Simulation summary

crystal, space group, case, method, remark, result, experiment
InGa4P3Sb2, Imm2, -0.8% [001] uniaxial strain, PBEsol, -, energy relative to the unstrained structure 0.348 meV/atom; uniaxial stress σ (positive in tension) -0.541 GPa, -
NbW3Ni4Ge4, Pm, +1.5% biaxial strain in the (001) plane, r2SCAN+rVV10+SOC, -, electronic DOS in a window of about ±0.4 eV centered on the Fermi energy 0.433 states/eV per atom, -
Bi3RuFe2O9, P-3m1, -, GAM, -, electronic DOS in a window of about ±0.4 eV centered on the Fermi energy 0.323 states/eV per atom; spin polarization P close to the Fermi level -76.88 %; max. atomic spin moment ms 3.839 μ_B, -
Zr2Si, P-62m, -, PBEsol, -, formation energy -0.78 eV atom⁻¹, "Zr2Si (CuAl2 type, I4/mcm): formation enthalpy = -50 kcal/mol (298 K)"
Bi2Ge2S7, C2/m, -, HSE06, -, calculated Eg 1.16 eV, -
Zr3TaGa2, P-3m1, at the lattice parameters of Zr3TaSn2, SG4, -, electronic DOS in a window of about ±0.2 eV centered on the Fermi energy 0.912 states/eV per atom, -
Pd5Cd, C2/m, -, PET-OMat-S (machine-learned potential), -, V/N 16.0 Å3/atom, -
AlSb, Cmcm, -, HSE06, doubtful: it includes the strain energy of another functional's geometry, total energy with respect to the Cm structure -157.8 meV/atom, -
Pt3Ni2CuAl6, Cmmm, -, PET-OMat-S (machine-learned potential), -, V/N 13.7 Å3/atom, -
WMoAs2Br2, P3m1, -, PET-MAD-S 1.6+D3(BJ) (machine-learned potential), -, Hill shear modulus 26.42 GPa; Hill-averaged Young's modulus 67.80 GPa; c11 166.2 GPa; c12 51.64 GPa; c13 17.61 GPa; c33 51.48 GPa, -
PbB2Te4, I422, -, MACE-MPA-0 (machine-learned potential), -, Hill shear modulus 17.32 GPa; Hill-averaged Young's modulus 43.87 GPa; c11 45.48 GPa; c12 23.00 GPa; c13 15.96 GPa; c33 87.88 GPa, -
Sc3ZrAu2, P4/mmm, -, MACE-MPA-0 (machine-learned potential), -, c44 47.46 GPa; Voigt-Reuss-Hill Poisson ratio ν_VRH 0.302; isotropic aggregate VP 3.874 km/s; transverse wave speed cT in a polycrystalline solid 2.065 km/s; ΘD (elastic) 249.2 K, -
In2GaBNP3, P1, ε_biax = +2% in the (010) plane, HSE06, -, a 5.379 Å; b lattice parameter 5.230 Å; cell length c 6.246 Å; theoretical density 4.840 g cm⁻³; average nearest-neighbor distance 1.978 Å; shortest center-to-vertex distance in the In coordination polyhedron 2.238 Å, -
Mg4CrSTe4, I-4, -, PBEsol, -, formation energy -0.66 eV atom⁻¹, -
C16H11BrO, P21/c, at 1 GPa, HSE06+D3, -, calculated minimum direct band gap 2.664 eV; hole eff. mass (directional harmonic avg.) 3.434 m0, -
Ir2Pb5, C2/c, -, OFR2, -, electronic DOS in a window of about ±0.4 eV centered on the Fermi energy 0.536 states/eV per atom, -
high tridymite (SiO2), -, +2.4% [1-100]/[0001] shear strain, PBEsol, -, energy relative to the unstrained structure 1.376 meV/atom; shear component of the stress tensor 1.053 GPa, -
CdClI, P21/m, +3.6% [001] uniaxial strain, HSE12, -, calculated Eg 3.59 eV, -
Pb2SnHf3O9, Cmmm, -, mTASK, -, calculated minimum direct band gap 3.513 eV, -
Pd2AuTl, P42/mmc, -, PET-MAD-S 1.6 (machine-learned potential), doubtful: it relaxed to a cell whose proportions differ from the given one's by over 8%, compression modulus 120 GPa, -
alpha2-Ti3Al, -, ε_biax = +0.5% in the (11-20) plane, N12, -, energy relative to the unstrained structure 0.342 meV/atom; half-trace of the in-plane stress tensor (compression negative) 1.016 GPa, -
TaNbC2, P-3m1, at 12 GPa, PBEsol, doubtful, electronic DOS in a window of about ±0.2 eV centered on the Fermi energy 0.461 states/eV per atom, -
Sr2MnBr6, R-3, at the lattice parameters of Ca2MnBr6, HSE06, -, calculated Eg 4.78 eV, -
ZrNiSi3, Cmmm, -, r2SCAN+rVV10, -, V/N 14.9 Å3/atom, -
Mg2HgBeTe4, P3m1, -, SevenNet-0 (machine-learned potential), -, lowest zone-center optical phonon frequency (negative if imaginary) 22.16 cm-1, -
PtMn8, I4/mmm, -, r2SCAN, "doubtful: a missing or small moment may come from starting with too little spin, or none", formation energy 0.45 eV atom⁻¹, -
Mn2HfTeO8, Cmmm, -, HSE06, -, max. atomic spin moment ms 3.242 μ_B, -
WMo2SnSe8, P3m1, on the lattice of WMo2VSe8, PBEsol+SOC, -, electronic DOS in a window of about ±0.4 eV centered on the Fermi energy 0.239 states/eV per atom, -
Sc2Fe9Ga, P4/mmm, -, PBEsol, -, electronic DOS in a window of about ±0.4 eV centered on the Fermi energy 0.991 states/eV per atom; spin polarization P close to the Fermi level -46.97 %; max. atomic spin moment ms 2.357 μ_B, -
NbSn2Se6, C2/m, external pressure of 0.5 GPa, r2SCAN+D3(BJ), -, V/N 24.9 Å3/atom, -
Ni3Sb4, C2/m, -, LDA, -, electronic DOS in a window of about ±0.2 eV centered on the Fermi energy 0.497 states/eV per atom, -
Pd7Al, I4/mmm, at the lattice parameters of Ag7Al, r2SCAN, -, average nearest-neighbor distance 2.831 Å; average distance from the Pd site to its 12 nearest neighbors 2.893 Å, -